Crystal	Symmetry	Method	Heat of formation [eV per atom]
MnNiPt6	#139	MACE-MPA-0 (machine-learned potential)	-0.19
HfPd9Sn2	#123	BEEF-vdW	-0.62
B6NP4As	#156	PET-MAD-S 1.6 (machine-learned potential)	-0.26
Y2AlBN4	#187	SevenNet-0 (machine-learned potential)	-0.57